DFT results

With RPBE//r²SCAN+rVV10, we obtain for an inhibitor layer of butyltrihydroxysilane (bound by Si(nBu)(OH)3 → SiC4H11O3* + ½ H2) on bare (110) face of tungsten (1.48 nm² cell) (remark: r2SCAN+rVV10 missed its lab check on layers' densities and losses; its electronic state is in doubt) a mean reaction energy of the molecules added between 4 and 4.7 per nm² of 0.12 eV, a mean reaction energy of the molecules added between 4.7 and 5.4 per nm² of 2.31 eV and a mean reaction energy of the molecules added between 5.4 and 6.1 per nm² of 4.67 eV.

With HSE06-D3(BJ)//r²SCAN+rVV10, we obtain for the reaction SiH2Cl2(g) → SiH2Cl* + Cl* (dissociative adsorption) at the two atoms of one dimer (bare Si and bare Si) on pseudomorphic Si0.75Ge0.25(001)-2×1 on the Si lattice (−1.0% strain), with co-adsorbed H on sites surrounding the reaction site (2.36 nm² cell) (remark: not checked against measurements; one random arrangement of the alloy) an adsorption energy before reaction (negative if bound) of -0.52 eV and a product energy referenced to the separated reactants of -2.56 eV.

Calculations on Ga migration by the vacancy mechanism in zinc-blende InP (F-43m) (path: the lowest for long-range travel, on In's site, paired with a vacancy of In, charge -3) with r2SCAN meta-GGA (remark: this method missed its lab check) yield a pressure derivative of the migration barrier, dE_m/dP of -0.3 Å3, a dE_m/dε for in-plane biaxial strain, (001) plane (ε > 0 in tension, min. over orientations) of -49 meV/%, a strain derivative of the migration barrier for biaxial strain in the (001) plane (tensile positive), maximum over orientations of 101 meV/%, a minimum strain derivative of the migration barrier over orientations, uniaxial stress along [110] (tensile strain positive) of -25 meV/% and a (∂E_m/∂ε)_max over orientations, uniaxial stress along [110], tension positive of 60 meV/%.

Calculations on the reaction Al(CH3CH(CH2)CH3)(CH2CHCH2)* → Al(CH2CHCH2)* + CH3CH(CH2)CH3* on Al/Co-terminated CoAl(110) with r²SCAN+rVV10//rev-vdW-DF2 (remark: the same calculation in rev-vdW-DF2 missed its lab check; the slab's lower magnetic state isn't used) yield an activation energy (E_a) relative to the adsorbed reactant state of 1.00 eV.

With PBE0-D3(BJ), we obtain for gaseous Ag(hfac)(CNMe) (CNMe: methyl isocyanide, hfac: hexafluoroacetylacetonato) a r(Ag-O) between the central atom and the ligand of 2.222 Å, a r(Ag-C) between the central atom and the ligand of 2.011 Å, a partial charge on the central Ag from IAO population analysis of 0.71 e and a Bader partial charge on the Ag centre of 0.66 e.

Calculations on a surface Ru atom (bonded to 6 Al and 4 Ru, and to N of the adsorbate; 0.2 Å above the adsorbate-free surface's top heavy atom) beside intact adsorbed SiH3(NMe2) on bare RuAl(110) (coverage 1.00 per nm²) with PBEsol ΔSCF on r²SCAN+rVV10 geometries (remark: its lab check passed, but had no case like this; its calibration, in a metal, may not carry over; at best metastable, as a reacted form is lower) yield a Ru 3d5/2 BE (vs. E_F, one-point calibration to experiment) of 278.90 eV.

Calculations on orthorhombic Ta2NiSe5 (r2SCAN structure, axes a < b < c) with r²SCAN+SOC + Boltzmann transport with a constant mean free path (remark: not checked against measurements; without dispersion, so weakly bound layers or chains may lie too far apart) yield a transverse orbital magnetoresistance Δρ/ρ at Bλ = 100 T nm (averaged over three axes) of 6.6 %, a transverse orbital magnetoresistance Δρ/ρ at Bλ = 1000 T nm (averaged over three axes) of 150 %, an orbital Δρ_∥/ρ_0 averaged over three axes at Bℓ = 100 T·nm of 2.8 % and an orbital Δρ_∥/ρ_0 averaged over three axes at Bℓ = 1000 T·nm of 19 %.

With transition-state theory on rev-vdW-DF2//r²SCAN+rVV10, we obtain for the reaction [CHO2]* + Mo(CO)6 → [CHO2]Mo(CO)5* + CO at a full inhibitor layer of HCOOH (bound by HCOOH + NH2* → CHO2* + NH3; 4.3 per nm²), less one molecule per cell, on amorphous Si3N4 film surface with NH2 and NH site densities of 4.3 and 4.3 nm⁻², respectively (1.16 nm² cell, gas at 10 Pa) (remark: not checked against measurements; its edge-sharing tetrahedra may be unusually reactive; one patch of a glass that a learned potential made; the slab has a lower form; with estimated vibrations) an Arrhenius activation energy of the reaction from the adsorbed state at 250 °C of 1.27 eV, a log10 k_fwd (k_fwd in s⁻¹, adsorbed reactant) at 250 °C of 1.1, a log10 of the rate constant of the reverse reaction in s⁻¹ at 250 °C of 7.4 and a log10 of the reactive sticking coefficient at 250 °C of -11.2.

Calculations on the reaction [C4H9O3P]H* + HfCl4 → [C4H9O3P]HfCl3* + HCl at a full inhibitor layer of butylphosphonic acid (bound by BuPO3H2 + H* → PC4H10O3* + H2; 5.1 per nm²) on H-passivated Si(100)-2×1 with each dimer atom bonded to one H (1.18 nm² cell, gas at 10 Pa) with transition-state theory on HSE06-D3(BJ)//r²SCAN+rVV10 (remark: not checked against measurements; a chelated product may be lower; from a constrained structure, not a true saddle; the products lie above the transition state; with estimated vibrations) yield a log10 of the net rate per site in s⁻¹ at 150 °C, ignoring competing reactions of -20.7, a log10 of the net rate per site in s⁻¹ at 250 °C, ignoring competing reactions of -16.4 and a log10 of the net rate per site in s⁻¹ at 350 °C, ignoring competing reactions of -13.5.

Calculations on the aqueous cleavage of the B-O bond of BF2-OSi(OH)3 (a cluster model of borosilicate glass) by OH⁻ (3 further explicit waters, etchant at 1 mol/L, associative path) with DLPNO-CCSD(T)/CBS//B3LYP-D4 plus ωB97M-V/SMD solvation (remark: this method missed its lab check; the change with temperature is unreliable; rough, as its top isn't a saddle) yield a log10 k (Eyring, per bond, k in s⁻¹, 80 °C, 1 M etchant) of -0.9.

With HSE06 hybrid DFT, we obtain for an N vacancy near the Si3N4/polar-GaN interfaces (1.2 Å into the amorphous Si3N4 from interface 1, the Ga face, (0001), of GaN against Si3N4, at a site bonded to 1 Ga + 2 Si) (remark: one site in one model; this method missed its lab check) an isotropic 29Si hyperfine parameter at the most spin-polarized atom in charge state 0 of -605.1 MHz.

Calculations on interstitial O in amorphous Ga-Zn oxide (Ga:Zn = 2:1) (at a site where it rests at charge 0 as a peroxide ion, with O bonded to Ga at 1.89 Å, Zn at 2.22 Å, and O bonded to Ga at 1.86 Å, Zn at 2.05 Å) with HISS (remark: a learned potential made the glass; not checked against measurements, and a related check on crystals missed; a single hole may be bound too weakly; one site in one model) yield a correlation energy U of -0.84 eV.